With DFT-PBEsol, we obtain for CaPb2SnTe4 (P2/m) (+1.2% uniaxial strain along [001]) an energy relative to the unstrained cell of 0.650 meV/atom and a uniaxial stress, positive in tension of 0.539 GPa. Calculations on Ge2MgPdY (No. 119) with MACE-MPA-0 (machine-learned potential) (remark: without LO-TO splitting) yield a top optical phonon of 289 cm-1. With PBEsol+D3, we obtain for CaMgTe2 (No. 123) a shear modulus (Hill average) of 29.94 GPa, a Young's modulus (Hill average) of 74.07 GPa, an elastic constant C11 of 84.74 GPa, an elastic constant C12 of 36.30 GPa, an elastic constant C13 of 18.64 GPa and an elastic constant C33 of 105.8 GPa. With DFT (LDA), we obtain for Hf6TeSe3 (Amm2) (remark: doubtful: it includes the strain energy of another functional's geometry) an energy of formation of -0.90 eV/atom.